First-principles data

Crystal; System; Theory; Remark; ¹⁷O quadrupole coupling C_Q (eQV_zz/h) [MHz]; ηQ
InGaZnO₄ (amorphous, quench rate = 3 K/ps); O atom (bonded to 2 Ga and 1 Zn at 1.80 to 1.90 Å), undefected host, quenched structure no. 4; r²SCAN; "such values missed their lab check; a learned potential made the glass"; 5.47; 0.20